DFT results

We ran PBEsol on rescaled r²SCAN geometries on a free-standing [10-10] NW (diameter 0.81 nm) of MoP in #187 (20 atoms per unit cell, composition Mo10P10) (remark: not checked against measurements; partly reconstructed from the ideal cut) and found that its per-atom excess energy E_exc vs. bulk (0 K) is 1.180 eV per atom and its energy relative to bulk, normalised to the nominal surface area (T = 0 K) is 2.69 J m⁻². We ran harmonic transition-state theory on optB88-vdW//rev-vdW-DF2 on the reaction Mo(NH3)* → Mo* + NH3* on Mo/N-terminated β-Mo2N(001) (remark: the same calculation in rev-vdW-DF2 missed its lab check on barriers) and found that its base-10 logarithm of the forward reaction rate constant in s⁻¹ at 200 °C is 4.4, its base-10 logarithm of the forward reaction rate constant in s⁻¹ at 300 °C is 5.8 and its base-10 logarithm of the forward reaction rate constant in s⁻¹ at 400 °C is 6.7. We ran transition-state theory on r²SCAN+rVV10 on the reaction [C8H17S]* + MoCl5 → Cl* + [C8H17S]MoCl4 at a full inhibitor layer of 1-octanethiol (bound by OctSH + OH* → C8H17S* + H2O; 4.5 per nm²), less one molecule per cell, on amorphous Al2O3 with 7.2 OH per 100 Å² of surface (1.11 nm² supercell, gas pressure 10 Pa) (remark: not checked against measurements; in the adsorbed product the ligand only bridges to the surface; one patch of a glass that a learned potential made; the slab has a lower form; with estimated vibrations) and found that its Arrhenius activation energy for desorption of the gaseous product at 400 °C is 1.17 eV, its log10(A_des / s⁻¹) for the gaseous product at 400 °C is 21.7 and its log10 of the first-order rate constant for desorption of the gaseous product in s⁻¹ at 400 °C is 13.0. When an In atom (bonded to 5 O at 2.05 to 2.22 Å) in low-density amorphous InGaZnO4 (5.24 g/cm³) (defect-free, melt-quenched sample 6) is calculated with r²SCAN with semicore states (remark: such values missed their lab check, which had only other elements; a learned potential made the glass), the nuclear quadrupole interaction constant C_Q(¹¹⁵In) is 177 MHz. We ran GGA-PBEsol on a 6-atom Cu cluster on Ru(0001), with a full layer of H in fcc hollows (unreacted with the surface) (remark: the same calculation in r2SCAN+rVV10 missed its lab check) and found that its energy of the heaped or upright form less the flat-lying form is 0.08 eV. We ran ωB97M-V/SMD//B3LYP-D4 with 12 explicit outer waters on the aqueous-phase conversion of [WO2(C2H3O2)(OH)2(H2O)]⁻ to [WO2(C2H3O2)(OH)3]²⁻ with release of H⁺ (ligand, in any protonation state: acetate) (remark: this method missed its lab check; the method's mean absolute error on like measurements is 1.6 log units) and found that its pK_a at 25 °C is 8.4 and its Δ_rG° at 25 °C is 48.2 kJ/mol. When InP3 in #166 (geometry optimized at the r²SCAN level) is calculated with r²SCAN with spin–orbit coupling, the Fermi velocity averaged over the Fermi surface is 5.54 ×10⁵ m/s. When RuCpEt(CO)2 adsorbed on amorphous SiO2 with 4.1 OH per nm² (undissociated, 0.69 molecules/nm²) is calculated with rev-vdW-DF2//r²SCAN+rVV10 (remark: the same calculation in r2SCAN+rVV10 missed its lab check; one small patch, and a learned potential made the glass; the surface is metastable, as it has a lower form), the adsorption energy, negative when adsorption is favourable is -0.85 eV. We ran r²SCAN+rVV10 on atomic H adsorbed on 4H-SiC(0001), with one H on each top Si atom (areal density of adsorbates: 1.02 nm⁻²) (remark: not checked against measurements; at best metastable, as a reacted form is lower in r2SCAN+rVV10; a bond of the surface opens) and found that its adsorption energy, negative when adsorption is favourable is -0.13 eV and its E_ad referenced to 0.5 H2 is 2.20 eV. We ran binary-encounter-Bethe (BEB) theory on Hartree-Fock orbitals with an ωB97M-V threshold on gaseous PdCp(NH2) (name: amido(cyclopentadienyl)palladium) (remark: not checked against measurements; Hartree-Fock's electronic state may differ from DFT's) and found that its rate coefficient for ionization by electron impact (Maxwell–Boltzmann distribution, k_BT_e = 2 eV) is 9.2e-16 m³/s, its rate coefficient for ionization by electron impact (Maxwell–Boltzmann distribution, k_BT_e = 3 eV) is 5.4e-15 m³/s, its rate coefficient for ionization by electron impact (Maxwell–Boltzmann distribution, k_BT_e = 5 eV) is 2.9e-14 m³/s and its rate coefficient for ionization by electron impact (Maxwell–Boltzmann distribution, k_BT_e = 10 eV) is 1.3e-13 m³/s. When a Ge_N center in AlN (q = 0, S = 1/2, approximately C1 symmetry) is calculated with HSE, the total spin population on the Al atoms is 0.26 electrons, the total spin population on the Ge atoms is 0.46 electrons and the total spin population on the N atoms is 0.28 electrons. When NaZn4Sb3 in P63/mmc (r2SCAN structure) is calculated with GGA-PBEsol (remark: its Fermi surface is small, so slight doping could change this greatly; it has a gap, or nearly one, in some functional, so may be no metal), the Fermi velocity averaged over the Fermi surface is 4.69 ×10⁵ m/s. We ran PBEsol on HSE06 geometries on As on Zr's site in monoclinic ZrO2 in P21/c (charge -2, spin 1/2, about C1 symmetry, nucleus: O with 1 As at 1.85 Å and 2 Zr at 2.04 to 2.19 Å, 1.85 Å from the atom with the most spin) (remark: this charge is never the stable one) and found that its isotropic hyperfine parameter a for ¹⁷O is -3.55 MHz, its axial component of the ¹⁷O hyperfine tensor, (A∥ − A_iso)/2 is -7.22 MHz, its C_Q(¹⁷O) is -3.72 MHz and its local spin population from Voronoi analysis is 0.059 electrons. When one Ne atom in methylated silica glass (SiCOH) with three Si atoms for every two methyl groups (simulation cell Si27C18O45H54) is calculated with transition-state theory on r²SCAN+rVV10 (remark: not checked against measurements; the glass is a bond-switching model; uncertain by an order of magnitude or more; a real film may be far more permeable; in some cells a lower path may be missing, or the top is approximate, as no saddle converged), the lg P at 25 °C (permeability P in mol/(m·s·Pa), dilute permeant, median over 5 cells) is -13.6, the lg P at 200 °C (permeability P in mol/(m·s·Pa), dilute permeant, median over 5 cells) is -13.4 and the lg P at 400 °C (permeability P in mol/(m·s·Pa), dilute permeant, median over 5 cells) is -13.2. We ran r²SCAN+rVV10 on the band of the rock of GeH3 bonded to Si (mixed with the motion of the slab's own bonds; 2 modes per cell) at the reacting site after the step GeH4(g) → GeH3* + H* (at two bonded surface atoms (bare Si and bare Si)) on otherwise hydrogen-covered silicon (110) face (cell area 1.3 nm²) (remark: the product may have lower forms) and found that its intensity-weighted harmonic frequency ΣI_iω_i/ΣI_i is 487 cm-1. We ran r²SCAN+rVV10//rev-vdW-DF2 on the reaction Ti(NH)F3* → TiF3* + NH* on N/Ti-terminated TiN(100) (remark: the same calculation in rev-vdW-DF2 missed its lab check) and found that its activation energy from the adsorbed reactant is 2.85 eV. We ran optB88-vdW//rev-vdW-DF2 on the step in which adsorbed CHNC and adsorbed O react to give adsorbed CNC and adsorbed OH on Co(0001) (remark: the same calculation in rev-vdW-DF2 missed its lab check) and found that its ΔE‡ from the separately adsorbed reactants is 1.33 eV. When the aqueous cleavage of the Si-Si bond of Si(SiH3)(OH)2-SiH3 (a cluster model of silicon) by water (helped by ethylenediamine) (3 further explicit waters, etchant at 1 mol/L, associative path) is calculated with ωB97M-V/C-PCM//B3LYP-D4 (remark: this method missed its lab check), the free energy of the third intermediate, with the bond cleaved and a new group attached to the centre, with respect to the isolated reactants at 25 °C is 0.1 kJ/mol, the ΔG‡ of TS4 (H transfer) measured from the separated reactants at 25 °C is 17.1 kJ/mol and the Gibbs energy ΔG of the post-reactive complex relative to the reactants at infinite separation (25 °C) is -107.7 kJ/mol. When ZrO2:Ti (6.25 cat%) in the monoclinic P21/c phase (epitaxial constraint: polar phase (111), biaxial strain -2%, orientation of lowest energy for this phase, 1 SQS, Zr30Ti2O64) is calculated with GGA-PBEsol (remark: not checked against measurements; the monoclinic phase is strongly distorted), the relative energy with respect to the ferroelectric Pca2_1 film is -12.3 meV per formula unit. We ran PBEsol ΔSCF on r²SCAN+rVV10 geometries on a C atom (bonded to H, N and C) of intact adsorbed pyrrole on monoclinic HfO2(-111) hydroxylated to 2.3 bridged and 2.3 terminal OH groups/nm² (adsorbed at an areal density of 0.76/nm²) (remark: not checked against measurements) and found that its core-level C 1s binding-energy shift (relative to C bonded to H, N and C in gaseous pyrrole) is -0.52 eV. When a single Cu atom adsorbed on monolayer MoTe2 is calculated with r²SCAN+rVV10 (remark: this method missed its lab check on barriers), the lowest-barrier direction's hop activation energy is 0.386 eV. We ran PBEsol with a finer k-mesh on r²SCAN+rVV10 geometries on a wurtzite-structured Al0.67Sc0.33N(0001) thin film with boron-terminated TiB2(0001) top and bottom electrodes shorted together (8 cation layers thick, ordered alloy with zigzag minority-cation chains, AlB2-type TiB2 strained to match the film, abrupt interfaces, single domain) (remark: the same calculation in r2SCAN+rVV10 missed its lab check; the electrode is strained by up to 6.8%; an electrode reconstructed; includes any change in the interface's bonding) and found that its switching-induced shift of the electron injection barrier (P away from minus toward the electrode) is -1.30 eV. When the reaction CCHCHCCCHO* → CCHCHCCCO* + H* on Rh(211) is calculated with r²SCAN+rVV10//rev-vdW-DF2 (remark: the same calculation in rev-vdW-DF2 missed its lab check; the slab's lower magnetic state isn't used), the activation energy from the adsorbed reactant is 0.56 eV. When a Br atom (bonded to B, and to Cu of the surface; one of 3 alike) of intact adsorbed BBr3 on clean Cu(111) (adsorbed at an areal density of 1.14/nm²) is calculated with PBEsol ΔSCF on r²SCAN+rVV10 geometries (remark: its lab check passed, but had no case like this; at best metastable, as a reacted form is lower), the Br 3d5/2 core-electron binding energy (CEBE) from E_F on a scale anchored to one measured line is 69.37 eV. When body-centered cubic Mg (geometry optimized at the r²SCAN level) is calculated with HSE (remark: the lattice has imaginary phonons at 295 K in one or more functionals), the resistivity–mean free path product, constant-λ approximation is 8.66 ×10⁻¹⁶ Ω m². We ran harmonic transition-state theory on RPBE//rev-vdW-DF2 on the reaction Pt(CH3)2(Cp)* → Pt(CH3)2* + (Cp)* on Si-terminated PtSi(011) (axes b < a < c) (remark: the barrier may be far too high, as the path may not begin at the reactant's lowest pose) and found that its base-10 logarithm of the forward reaction rate constant in s⁻¹ at 200 °C is 13.0, its base-10 logarithm of the forward reaction rate constant in s⁻¹ at 300 °C is 13.1 and its base-10 logarithm of the forward reaction rate constant in s⁻¹ at 400 °C is 13.1. We ran ωB97M-V/SMD//B3LYP-D4 on the aqueous cleavage of the Si-Si bond of SiH2(OH)-SiH2PH2 (a cluster model of phosphorus-doped silicon) by F⁻ (extra explicit waters: 3, etchant: 1 M, mechanism: associative) (remark: this method missed its lab check) and found that its electronic energy ΔE of the prereaction complex referenced to the free reactants is -46.5 kJ/mol, its electronic energy of the first transition state (Si-F bond formation) relative to the separated reactants is -9.0 kJ/mol, its electronic energy of adduct IM1 with respect to the separated reactants is -44.5 kJ/mol, its electronic energy change from the separated reactants to the second transition state, in which the Si–Si bond is cleaved is -19.8 kJ/mol, its relative electronic energy of the second intermediate (bond cleaved, new group at the center, separated reactants set to zero) is -24.6 kJ/mol and its electronic energy of the third transition state (hydrogen transfer) with respect to the separated reactants is -12.3 kJ/mol. We ran PBE0-D3(BJ)//ωB97X-D3(BJ) on the gas-phase dissociative ionization e⁻ + Pt(acac)2 → Pt(acac)⁺ + acac + 2 e⁻ (acac: acetylacetonato) (remark: not checked against measurements) and found that its thermochemical reaction threshold ΔE(0 K) is 11.77 eV. When the reaction N-H* + Hf(NEtMe)4 → N-Hf(NEtMe)3* + HNEtMe (Hf(NEtMe)4 = tetrakis(ethylmethylamido)hafnium) at a full inhibitor layer of butanal (bound by butanal → C4H8O*; 0.9 per nm²) on a-Si3N4 slab terminated by NH2 (4.3 nm⁻²) and NH (4.3 nm⁻²) (1.16 nm² supercell) is calculated with r²SCAN+rVV10 (remark: not checked against measurements; crowded by its periodic images; its edge-sharing tetrahedra may be unusually reactive; one patch of a glass that a learned potential made; the slab has a lower form), the reaction barrier from the adsorbed state is 0.63 eV. When gaseous Ta(NtBu)(NH2)2⁻ (singlet, anion of: diamido(tert-butylimido)tantalum) is calculated with ωB97X-D3(BJ), the net Hirshfeld charge on the Ta atom is 0.09 e, the Hirshfeld charge of the tert-butylimido group is -0.55 e and the Hirshfeld charge on each NH2 ligand is -0.27 e. We ran HSE06 on r²SCAN geometries on an O atom (bonded to 3 In at 2.07 to 2.15 Å) in amorphous In-Ga oxide (In:Ga = 3:1) (defect-free, quenched sample 4) (remark: such values missed their lab check; a learned potential made the glass) and found that its ¹⁷O C_Q is 5.24 MHz. When perovskite SrTiO3 with 1 Ti replaced by Hf in a supercell of 4 formula units (P1 phase, (111) thin film with +2% in-plane biaxial strain, axes a_pc ≤ b_pc ≤ c_pc) is calculated with GGA-PBEsol (remark: the same calculation in PBEsol on the r2SCAN+rVV10 structure missed its lab check; for one orientation of the dopants), the high-frequency dielectric constant along a is 5.42, the bb component of the electronic dielectric tensor is 5.46 and the optical-frequency dielectric constant for E ∥ c is 5.34.